r2SCAN+rVV10 gives the reaction Te-O + NH3 → Te-NH2 + H-O of one molecule with one Te-O bond in amorphous TeO2 (at one 1.95 Å bond picked for a low transition state, with the attacked Te bonded to 4 O, and the leaving O to 2 Te at an angle of 134° to the bond, at the transition state) (remark: a learned potential made the glass; leaves out any barrier to the bond's final parting) a Bader effective charge of the Te being attacked of 2.30 e, a partial charge (Bader) on the leaving O of -1.20 e, a Bader charge q of the N from the incoming molecule of -1.28 e and a Bader charge q(H) of the transferred atom of 0.60 e.